Calculated properties

- Co₅Ni₂ [C2/m]: r2SCAN meta-GGA cell volume per atom 10.7 Å3/atom
- Zr₂TiC₂ [C2/m]: r2SCAN meta-GGA cell volume per atom 14.6 Å3/atom
- Hf₄GeSb₇ [Pm]: r2SCAN meta-GGA cell volume per atom 23.1 Å3/atom
- L10 NiCu: r2SCAN meta-GGA cell volume per atom 10.9 Å3/atom
- ThTi₇O₁₆ [P1]: r²SCANh cell volume per atom 11.5 Å3/atom
- InSb₂S₄I [C2/m]: HSE06+D3 cell volume per atom 23.5 Å3/atom
- Ag2CdGeTe2Se2 [C2]: HSE06+D3 cell volume per atom 27.8 Å3/atom
- Ti₃Ta₂C₄ [C2/m]: r2SCAN meta-GGA cell volume per atom 11.6 Å3/atom
- Pd3Ag2 [R-3m]: r2SCAN meta-GGA cell volume per atom 15.8 Å3/atom
- Sc₁₇OsMo₃O₃₆ [P1]: r2SCAN meta-GGA cell volume per atom 11.3 Å3/atom
- RbNa₂NbO₄ [P2₁/m]: r2SCAN meta-GGA cell volume per atom 17.1 Å3/atom
- In₂SeS [R3m]: r²SCAN+rVV10 cell volume per atom 27.9 Å3/atom